First-principles data

* Sr3CaSiI4 (C2/m, monoclinic): HSE06, on r2SCAN+rVV10's cells dE_g/dP (HSE06) -200 meV per GPa, HSE06 band gap volume deformation potential 3.53 eV
* Cs5S2Cl (Pna2_1, orthorhombic): HSE06, on r2SCAN+rVV10's cells dE_g/dP (HSE06) 243 meV per GPa, HSE06 band gap volume deformation potential -3.00 eV
* RbBaGaThTe5 (Cmc21): HSE06, on r2SCAN+rVV10's cells dE_g/dP (HSE06) -30 meV per GPa, HSE06 band gap volume deformation potential 0.65 eV
* Rb2NaLiTe2 (P-4m2, tetragonal): HSE06, on r2SCAN+rVV10's cells dE_g/dP (HSE06) 173 meV per GPa, HSE06 band gap volume deformation potential -3.40 eV